Simulation summary

formula & case & functional & remark & spin splitting of the conduction band edge (minority minus majority) [eV] \\
\hline
heavily beryllium-doped 3C-SiC (F-43m, doping concentration 1.5×10²¹ cm⁻³, 3.12% Si-site substitution) & periodic array of neutral dopants, at the undoped r2SCAN lattice, site symmetry 3m, no spin-orbit coupling & HSE06 on r2SCAN geometries & not checked against measurements; another form is close in energy, and other methods may prefer it; unreliable, as the coarse k-mesh may polarize the carriers falsely; its carriers are neither clearly free nor bound & 0.012 \\